Computed values

When Mg₂Pd₆Au (space group P4₂/mnm) is calculated with DFT-r2SCAN, the absorption of a small sphere in water (400 to 700 nm) is 18 μm²/μm³ and the absorption of a small sphere in water (700 to 1350 nm) is 4.7 μm²/μm³.